DFT results

Task: estimate the GGA-PBEsol result for Ru on Mo's site at the 1/2⟨111⟩ 71° mixed dislocation in Mo (Im-3m) (Burgers vector 1/2⟨111⟩, line along ⟨111⟩, glide plane (110), one defect per 8.1 Å of line).
Answer: distance from Ru to its nearest atom (at the core) 2.44 Å, Löwdin charge of Ru (at the core) 0.12 e, distance of its best site from the core's centre 1.3 Å and excess Voronoi volume of its best site in the clean core -3.4 %

Task: estimate the r²SCAN result for an extra Ru atom in OSG (SiCOH) with a methyl group on every Si (defect charge -1, energetically preferred site of each cell, arithmetic mean over cells) (remark: this method missed its lab check; the glass is a bond-switching model).
Answer: distance from Ru to its nearest atom 1.59 Å

Task: estimate the r²SCAN result for interstitial Ru in Si-rich a-SiN:H (13 at.% H) (defect charge +1, energetically preferred site of each cell, arithmetic mean over cells) (remark: this method missed its lab check; the glass is a bond-switching model).
Answer: distance from Ru to its nearest atom 1.66 Å

Q: What does r²SCAN give for interstitial Ru in OH-containing a-SiO<sub>2</sub> at one OH group per six Si (defect charge +1, energetically preferred site of each cell, arithmetic mean over cells) (remark: this method missed its lab check; the glass is a bond-switching model)?
A: The distance from Ru to its nearest atom is 1.82 Å.

Task: estimate the r²SCAN result for Ru interstitial in amorphous SiOCN with an H content of 11% (defect charge +2, energetically preferred site of each cell, arithmetic mean over cells) (remark: this method missed its lab check; the glass is a bond-switching model).
Answer: distance from Ru to its nearest atom 2.11 Å

Task: estimate the r²SCAN result for an Ru-atom interstitial in amorphous SiCN:H film material with hydrogen concentration of 39 at.% (defect charge 0, energetically preferred site of each cell, arithmetic mean over cells) (remark: this method missed its lab check; the glass is a bond-switching model).
Answer: distance from Ru to its nearest atom 1.60 Å

Task: estimate the r²SCAN result for interstitial Ru in amorphous Ta<sub>2</sub>O<sub>5</sub> (defect charge +4, energetically preferred site of each cell, arithmetic mean over cells) (remark: this method missed its lab check; a learned potential made the glass).
Answer: distance from Ru to its nearest atom 1.89 Å

Q: What does r²SCAN give for interstitial Ru in amorphous Ta<sub>3</sub>N<sub>5</sub> (defect charge +4, energetically preferred site of each cell, arithmetic mean over cells) (remark: this method missed its lab check; a learned potential made the glass)?
A: The distance from Ru to its nearest atom is 1.90 Å.

Task: estimate the r²SCAN result for an extra Ru atom in amorphous Si3N4 (charge +2, mean over cells' lowest sites) (remark: this method missed its lab check; a learned potential made the glass; the guest binds to a flaw of the glass in some cells).
Answer: distance from Ru to its nearest atom 2.07 Å

Task: estimate the r²SCAN result for a single added Ru atom in borophosphosilicate glass of composition B:P:Si = 3:2:14 (defect charge -1, energetically preferred site of each cell, arithmetic mean over cells) (remark: this method missed its lab check; the glass is a bond-switching model).
Answer: distance from Ru to its nearest atom 1.98 Å

Task: estimate the r²SCAN result for Ru interstitial in hydrogenated amorphous silicon nitride (a-SiN:H, 20 at.% H) (defect charge +2, energetically preferred site of each cell, arithmetic mean over cells) (remark: this method missed its lab check; the glass is a bond-switching model).
Answer: distance from Ru to its nearest atom 1.71 Å

Q: What does r²SCAN give for a single Ru impurity in porous organosilicate glass (SiCOH) with methyl groups numbering two-thirds of the Si atoms (defect charge 0, energetically preferred site of each cell, arithmetic mean over cells) (remark: this method missed its lab check; the glass is a bond-switching model)?
A: The distance from Ru to its nearest atom is 1.54 Å.

Task: estimate the r²SCAN result for an Ru-atom interstitial in amorphous SiCN:H film material with hydrogen concentration of 21 at.% (defect charge +1, energetically preferred site of each cell, arithmetic mean over cells) (remark: this method missed its lab check; the glass is a bond-switching model; the guest binds to a flaw of the glass in some cells).
Answer: distance from Ru to its nearest atom 1.77 Å

Task: estimate the r²SCAN result for Ru interstitial in amorphous SiBCN with an H content of 8% (defect charge +3, energetically preferred site of each cell, arithmetic mean over cells) (remark: this method missed its lab check; the glass is a bond-switching model; the guest binds to a flaw of the glass in some cells; charge or spin leaves the guest in some cells).
Answer: distance from Ru to its nearest atom 2.04 Å